Crystal	Symmetry	Theory	Electronic part of the relative permittivity at the r²SCAN level	lab value
Al₂Zn₃Te₆	C2, no. 5	r2SCAN meta-GGA	7.54	-
bismuthinite (bismuth(III) sulfide)	-	r2SCAN meta-GGA	11.91	electronic permittivity 10.9 (orthorhombic)
chalcopyrite silver aluminium selenide	-	r2SCAN meta-GGA	6.09	-
NbAgRb₂Se₄	Fddd, no. 70	r2SCAN meta-GGA	4.59	-
Al₃YN₄	Cm, no. 8	r2SCAN meta-GGA	5.02	-
zinc-blende beryllium polonide	-	r2SCAN meta-GGA	8.37	-
BeZn₃Se₄	I-42m, no. 121	r2SCAN meta-GGA	6.18	-
scandium oxyorthosilicate	C2/c, no. 15	r2SCAN meta-GGA	3.49	-
Zn₂MgS₃	Cc, no. 9	r2SCAN meta-GGA	4.80	-
HgCu₂SiSe₃S	Cm, no. 8	r2SCAN meta-GGA	10.46	-
HfCa₂O₄	Pbam, no. 55	r2SCAN meta-GGA	3.74	-
BiInSe3	R3m	r2SCAN meta-GGA	12.02	-
In₇BiSi₈O₂₈	C2, no. 5	r2SCAN meta-GGA	3.33	-
MgZnSe2	Pmn21	r2SCAN meta-GGA	5.19	-
Cu2CdSiTeS3	Cm	r2SCAN meta-GGA	7.75	-
SnHfO₄	Cmmm, no. 65	r2SCAN meta-GGA	4.18	-
mullite-type Ga₄Bi₂O₉	-	r2SCAN meta-GGA	4.33	-
AlCdAgTe₃	Cm, no. 8	r2SCAN meta-GGA	7.70	-
RbH₂I₃O₉	P1, no. 1	r2SCAN meta-GGA	3.66	-
cubic SrTiO3	Pm-3m	r2SCAN meta-GGA	5.64	electronic permittivity 5.2 (perovskite)
calcium thiogallate	Cccm, no. 66	r2SCAN meta-GGA	5.25	-
magnesium hafnate	R3c, no. 161	r2SCAN meta-GGA	3.84	-
Zn₄RbP₃	P4/mmm, no. 123	r2SCAN meta-GGA	8.50	-
cubic perovskite strontium stannate	-	r2SCAN meta-GGA	3.85	-
In₂Mg₃S₆	C2/m, no. 12	r2SCAN meta-GGA	6.06	-
barium zincate	P3₁21, no. 152	r2SCAN meta-GGA	3.87	-
Sc₃AgNa₂Se₆	P-31m, no. 162	r2SCAN meta-GGA	7.57	-
AlGeSe₃	P-31m, no. 162	r2SCAN meta-GGA	7.67	-
KAlO2	Fd-3m	r2SCAN meta-GGA	2.49	-
alpha-Al₄SiC₄	-	r2SCAN meta-GGA	7.11	-
Mg₂CuBS₄	I-4, no. 82	r2SCAN meta-GGA	5.26	-
orthorhombic molybdenum(VI) oxide	-	r2SCAN meta-GGA	4.96	electronic permittivity 5.7